DFT results

Mg4IrNiIn2 (#187), Cd atom occupying a Mg lattice site (next to 3 In, 3 Ir, 4 Mg and 1 Ni), 1 in 16
functional: r2SCAN
lattice parameter along the a axis: 4.552 angstrom
c-axis lattice parameter: 8.414 angstrom
mean dopant–neighbour distance over the 11 closest atoms: 2.931 angstrom
ΔV_atom/V_atom: -0.065 %

Pt4CuAl3 (#12), Sn atom occupying an Al lattice site (next to 4 Al and 8 Pt), 1 in 12
functional: r2SCAN
lattice parameter along the a axis: 5.671 angstrom
b-axis length: 5.670 angstrom
c-axis lattice parameter: 7.653 angstrom
mean dopant–neighbour distance over the 12 closest atoms: 2.776 angstrom
ΔV_atom/V_atom: 1.752 %